| Compound | System | Method | Remark | C_Q (e²qQ/h) of ¹⁷O [MHz] |
|---|---|---|---|---|
| amorphous InGaZnO4 of low density (5.24 g/cm³) | O atom (bonded to 2 Ga and 1 Zn at 1.84 to 1.99 Å), defect-free, quenched sample 2 | LAK on r2SCAN geometries | such values missed their lab check; a learned potential made the glass | 5.05 |